{"compound": "Ag3SF", "space_group": "R3", "method": "SevenNet-0 (machine-learned potential)", "Hill-averaged shear modulus G_H [GPa]": 7.99, "E_VRH [GPa]": 22.47, "c11 [GPa]": 49.58, "c12 [GPa]": 32.92, "c13 [GPa]": 34.64, "c33 [GPa]": 55.86}
{"compound": "ordered Ga0.2Al0.8N", "space_group": "Imm2", "method": "r2SCAN+D3(BJ)-ATM", "softest optical mode frequency at q = 0 (negative if unstable) [cm⁻¹]": 162.1, "average ε_∞": 4.451, "directionally averaged long-wavelength refractive index": 2.110}
{"compound": "Ru3Ir2Ag", "space_group": "P3m1", "method": "r2SCAN", "bulk resistivity at room temperature [μΩ-cm]": 15.9}
{"compound": "Zr3AuGa5", "space_group": "P-62m", "method": "LAK", "remark": "doubtful: it includes the strain energy of another functional's geometry", "formation energy [eV/atom]": -0.48}